Calculated properties

We ran r²SCAN on GaMo$_{2}$Nb$_{6}$ in P-3m1 and found that its real permittivity ε′ at 633 nm is -6.8 and its imaginary part of the dielectric function at 633 nm is 29.
We ran r²SCAN on Pd$_{4}$SiY in Cmmm and found that its real permittivity ε′ at 633 nm is -9.4 and its imaginary part of the dielectric function at 633 nm is 15.
We ran r²SCAN on YCu2Sn in P63/mmc and found that its real permittivity ε′ at 633 nm is 8.2 and its imaginary part of the dielectric function at 633 nm is 12.
When PdPt$_{2}$Rh in P4/mmm is calculated with r²SCAN, the real permittivity ε′ at 633 nm is -23 and the imaginary part of the dielectric function at 633 nm is 26.
We ran r²SCAN on Ti5RhIr6 in Immm and found that its real permittivity ε′ at 633 nm is 15 and its imaginary part of the dielectric function at 633 nm is 31.
When Pd2Au2Zn7 in C2/m is calculated with r²SCAN, the real permittivity ε′ at 633 nm is -15 and the imaginary part of the dielectric function at 633 nm is 14.
When BCa$_{2}$N in C2/m is calculated with r²SCAN+rVV10, the real permittivity ε′ at 633 nm is -1.3 and the imaginary part of the dielectric function at 633 nm is 6.8.
When Ce2ONSe in P3m1 is calculated with r²SCAN, the real permittivity ε′ at 633 nm is 12 and the imaginary part of the dielectric function at 633 nm is 1.3.
When Ag$_{2}$GeSnSr in I4mm is calculated with r²SCAN, the real permittivity ε′ at 633 nm is 2.9 and the imaginary part of the dielectric function at 633 nm is 9.1.
When As$_{2}$Co$_{2}$Rb in I4/mmm is calculated with r²SCAN, the real permittivity ε′ at 633 nm is -2.1 and the imaginary part of the dielectric function at 633 nm is 15.
We ran r²SCAN on GaSbZr$_{4}$ in P4/mcc and found that its real permittivity ε′ at 633 nm is 4.1 and its imaginary part of the dielectric function at 633 nm is 20.
When Al$_{2}$Co$_{3}$Y in P6/mmm is calculated with r²SCAN, the real permittivity ε′ at 633 nm is -3.3 and the imaginary part of the dielectric function at 633 nm is 17.
When Ba$_{2}$Si$_{3}$SnZn$_{4}$ in P4mm is calculated with r²SCAN, the real permittivity ε′ at 633 nm is 8.7 and the imaginary part of the dielectric function at 633 nm is 21.
When Ti2Nb3Ru in P63/mmc is calculated with r²SCAN, the real permittivity ε′ at 633 nm is -5.4 and the imaginary part of the dielectric function at 633 nm is 25.
When Ba$_{4}$BiP in P4/mmm is calculated with r²SCAN+rVV10, the real permittivity ε′ at 633 nm is 6.8 and the imaginary part of the dielectric function at 633 nm is 4.1.
When Cu$_{2}$ScZn$_{5}$ in Immm is calculated with r²SCAN, the real permittivity ε′ at 633 nm is -7.8 and the imaginary part of the dielectric function at 633 nm is 21.
We ran r²SCAN on AsRhV$_{6}$ in Pm-3 and found that its real permittivity ε′ at 633 nm is -13 and its imaginary part of the dielectric function at 633 nm is 35.
When Al$_{3}$Cu$_{2}$FeTi$_{3}$ in P-62m is calculated with r²SCAN, the real permittivity ε′ at 633 nm is -3.1 and the imaginary part of the dielectric function at 633 nm is 25.
We ran r²SCAN on Cu$_{4}$Ho$_{3}$Sn$_{4}$ in Immm and found that its real permittivity ε′ at 633 nm is 5.1 and its imaginary part of the dielectric function at 633 nm is 18.
We ran r²SCAN on Ga$_{2}$MgRu in Cmcm and found that its real permittivity ε′ at 633 nm is -3.3 and its imaginary part of the dielectric function at 633 nm is 18.
We ran r²SCAN on LiYbSb in Pnma and found that its real permittivity ε′ at 633 nm is 11 and its imaginary part of the dielectric function at 633 nm is 3.6.
We ran r²SCAN on Fe$_{2}$Mo$_{2}$Y in I4/mmm and found that its real permittivity ε′ at 633 nm is 14 and its imaginary part of the dielectric function at 633 nm is 26.
We ran r²SCAN on cubic Laves phase Al$_{2}$Lu and found that its real permittivity ε′ at 633 nm is 2.7 and its imaginary part of the dielectric function at 633 nm is 42.
When Ba$_{2}$GaPtRh in P4/nmm is calculated with r²SCAN, the real permittivity ε′ at 633 nm is 4.3 and the imaginary part of the dielectric function at 633 nm is 10.
We ran r²SCAN on ErGaPd in Pnma and found that its real permittivity ε′ at 633 nm is -6.8 and its imaginary part of the dielectric function at 633 nm is 15.
When Fe$_{4}$NiZr in F-43m is calculated with r²SCAN, the real permittivity ε′ at 633 nm is -9.0 and the imaginary part of the dielectric function at 633 nm is 30.
We ran r²SCAN on AlTiZn in P-6m2 and found that its real permittivity ε′ at 633 nm is 2.6 and its imaginary part of the dielectric function at 633 nm is 15.
When Ga$_{3}$GeLa$_{2}$Rh$_{4}$ in P-4m2 is calculated with r²SCAN, the real permittivity ε′ at 633 nm is -0.81 and the imaginary part of the dielectric function at 633 nm is 19.
We ran r²SCAN on Sc3Cu8In in P3m1 and found that its real permittivity ε′ at 633 nm is -6.0 and its imaginary part of the dielectric function at 633 nm is 18.
We ran r²SCAN on IrMgPt$_{2}$ in Cmmm and found that its real permittivity ε′ at 633 nm is -14 and its imaginary part of the dielectric function at 633 nm is 24.
We ran r²SCAN on As$_{2}$PSeY$_{4}$ in P2/m and found that its real permittivity ε′ at 633 nm is 8.0 and its imaginary part of the dielectric function at 633 nm is 5.0.
We ran r²SCAN on CaGa4 in I4/mmm and found that its real permittivity ε′ at 633 nm is 5.4 and its imaginary part of the dielectric function at 633 nm is 31.